We ran DFT (r2SCAN) on an O atom (bonded to 3 Ga at 1.82 to 1.92 Å) in amorphous In-Ga-Zn oxide (In:Ga:Zn = 1:4:1) (defect-free, quenched sample 4) (remark: such values missed their lab check; a learned potential made the glass) and found that its C_Q(¹⁷O) is 5.34 MHz and its ηQ is 0.46.
When Al(C2H5)3I* → Al(C2H5)2I* + C2H5* on the Al/Cu-terminated θ-CuAl2(101) surface is calculated with harmonic transition-state theory on RPBE//rev-vdW-DF2 (remark: the surface itself rearranges; the barrier may be too low, as DFT didn't follow the whole path), the base-10 logarithm of the forward reaction rate constant in s⁻¹ at 200 °C is 5.7, the base-10 logarithm of the forward reaction rate constant in s⁻¹ at 300 °C is 6.8 and the base-10 logarithm of the forward reaction rate constant in s⁻¹ at 400 °C is 7.6.
When an Al atom (bonded to 3 H and N, and to 3 Ru of the surface) of intact adsorbed AlH3(NMe3) on Ru(0001), with a full layer of H in fcc hollows (coverage 0.99 per nm²) is calculated with r²SCAN ΔSCF on r²SCAN+rVV10 geometries (remark: not checked against measurements), the core-level Al 2p3/2 binding-energy shift (relative to Al bonded to 3 H and N in gaseous AlH3(NMe3), after adding the adsorbate-free surface's work function) is -0.35 eV, the initial-state part of the Al 2p3/2 shift (relative to Al bonded to 3 H and N in gaseous AlH3(NMe3), after adding the adsorbate-free surface's work function) is 2.45 eV and the final-state (screening) part of the Al 2p3/2 shift (relative to Al bonded to 3 H and N in gaseous AlH3(NMe3), after adding the adsorbate-free surface's work function) is -2.80 eV.
When an O atom (neighbours Ga at 1.86 Å (which has 4 O), Zn at 1.95 Å (4 O), Ga at 2.12 Å (5 O), Zn at 2.15 Å (4 O)) in a-Ga-Zn-O (cation ratio Ga:Zn = 1:2) (undefected host, quenched structure no. 1, broadening width 1 eV, energies corrected to reproduce the experimental peak in ZnO) is calculated with r²SCAN with a full core hole (remark: not checked against measurements; a learned potential made the glass), the absolute height of the 1st of 2 peaks in the oxygen K-edge absorption spectrum is 1.24 Mb and the maximum cross-section σ_max of O K-edge absorption peak 2 of 2 is 0.52 Mb.
We ran RPBE at r²SCAN's lattice on N on O's site next to N on O's site in rhombohedral LaAlO3 [R-3c] (charge +2, C1 symmetry) and found that its length of the defect's N-N bond is 1.296 Å.
When zirconium disilicide [Cmcm] (C49 (axes c < a < b), relaxed uniaxial tension in the [001] direction) is calculated with DFT (PBEsol) (remark: past the first instability in r2SCAN), the true stress σ at a tensile strain of 10% is 17.5 GPa, the true stress σ at a tensile strain of 12.5% is 20.0 GPa, the true stress σ at a tensile strain of 15% is 22.5 GPa, the true stress σ at a tensile strain of 17.5% is 24.7 GPa, the true stress σ at a tensile strain of 20% is 25.9 GPa and the true stress σ at a tensile strain of 22.5% is 25.2 GPa.
We ran rev-vdW-DF2//r²SCAN+rVV10 on the reaction SiH2Cl2(g) → SiH2Cl* + Cl* (dissociative adsorption; SiH2Cl goes to the P atom and Cl to the Ge atom) at the two atoms of one dimer (bare Ge and bare P) on otherwise hydrogen-covered germanium (001)-(2×1) surface (2.56 nm² supercell) (remark: r2SCAN+rVV10 missed its lab check on barriers) and found that its surface reaction barrier from the adsorbed reactant, E_act is 0.42 eV, its ETS relative to separated reactants is 0.07 eV, its activation energy of the reverse reaction is 0.44 eV and its overall kinetic barrier (largest cumulative energy climb between any state and a later one) is 0.42 eV.
When HNMe2 adsorbed on AlN(10-10), with one F on each top Al and one H on each top N (coverage 1.08 per nm², intact) is calculated with rev-vdW-DF2//r²SCAN+rVV10 (remark: not checked against measurements), the adsorbate binding energy Eb (more negative = stronger binding) is -0.79 eV.
When gaseous Ti(NEtMe)3 (name: tris(ethylmethylamido)titanium) is calculated with binary-encounter-Bethe (BEB) theory on G0W0 levels//ωB97X-D3(BJ) (remark: not checked against measurements), the total EI cross section (50 eV) is 38.2 Å², the total EI cross section (70 eV) is 40.1 Å², the total EI cross section (100 eV) is 38.9 Å², the total EI cross section (200 eV) is 30.8 Å², the total EI cross section (500 eV) is 18.0 Å² and the total EI cross section (1000 eV) is 10.9 Å².
We ran r²SCAN-D4/SMD//B3LYP-D4 on the aqueous cleavage of the Y-O bond of Y(OH)2(H2O)-OSi(OH)3 (a cluster model of a silicate of Y) by OH⁻ (3 further explicit waters, etchant at 1 mol/L, hydrolysis) (remark: this method missed its lab check; includes the metal's uptake of water; the metal may hold too few waters; forms with a further bridge, which can be much lower, were left out) and found that its Gibbs free energy change from the separated reactants to the product complex at 25 °C is -56.4 kJ mol⁻¹.
When a surface Zr atom (bonded to 6 O, and to N of the adsorbate; 0.8 Å below the adsorbate-free surface's top heavy atom; one of 2 alike) beside intact adsorbed Zr(NEtMe)4 on ZrO2(-111) (monoclinic, clean surface) (coverage 0.75 × 10¹⁴ cm⁻²) is calculated with r²SCAN+rVV10, the d_min(Zr–O) is 2.08 Å, the Zr-O bond length (max) is 2.35 Å and the d(Zr–N_ads) is 2.33 Å.
We ran r²SCAN+rVV10 on a single Mn adatom on monolayer h-BN and found that its closest B separation at the energetically most favourable adsorption site is 3.68 Å, its vertical distance above the outermost atom of the clean surface, at the minimum-energy site is 3.44 Å, its Bader charge in the ground-state adsorption site is 0.05 e and its absolute value of the Hirshfeld-projected spin moment on the adatom, most stable site is 5.02 Bohr magnetons.
We ran hybrid DFT (HSE06) on O interstitial defect in the vicinity of the orthorhombic Hf0.5Zr0.5O2(100)/a-SiO2 interface (1.0 Å into the amorphous SiO2 from interface 2, bonded to 1 O at charge +2, bonded to 1 Hf + 1 Si at charge -2, Fermi level at the VBM of orthorhombic Hf0.5Zr0.5O2, against O2 molecules) (remark: one site in one model; includes a wider rearrangement of the stack; the defect moves or rebonds away from this site; its depth differs with its charge; not checked against measurements) and found that its defect formation energy in charge state +2 is -4.33 eV, its defect formation energy in charge state -1 is 3.61 eV and its defect formation energy in charge state -2 is 5.14 eV.
When the recoil ejection of H from the surface of H-terminated Si(110) (one H per surface Si) after addition of 0.8 HCl per nm² (outermost H atom with 1 H-Si bond to the surface, 3.875 eV recoil along the outward surface normal, 1.25 nm² cell, 0 K, single trajectory) is calculated with r²SCAN molecular dynamics, the potential energy change at 2.08 fs is 1.08 eV, the potential energy change at 4.75 fs is 2.48 eV, the potential energy change at 8.68 fs is 3.19 eV and the potential energy change at 14.18 fs is 3.48 eV.
We ran PBEsol with a finer k-mesh on r²SCAN+rVV10 geometries on a shorted capacitor of polar (Pca21) Hf0.5Zr0.5O2 (001) between V(111) electrodes (8 cation planes thick, ordered alloy, bcc V strained to fit the film, abrupt single-domain model, polarization counted from cubic fluorite) (remark: the same calculation in HSE06 missed its lab check; an electrode reconstructed) and found that its electron SBH at the interface on the tail side of the polarization vector is 0.87 eV, its Φn (P pointing toward the interface) is 1.08 eV, its EF − EV at the interface that the polarisation points away from is 3.16 eV and its hole barrier Φh at the interface with positive bound polarization charge is 2.96 eV.
When the aqueous cleavage of the Si-Si bond of Si(OH)3-SiH2CH3 (a cluster model of carbon-doped silicon) by F⁻ (associative attack at 1 molar etchant, with 3 more water molecules included explicitly) is calculated with PBE0-D3(BJ)/SMD//B3LYP-D4 (remark: this method missed its lab check), the Gibbs free energy of activation ΔG‡ at 25 °C for the greatest climb from the reactants or any previously reached minimum is 78.0 kJ mol⁻¹ and the per-bond log10 TST rate (rate in s⁻¹) for 1 M etchant at T = 25 °C is -0.9.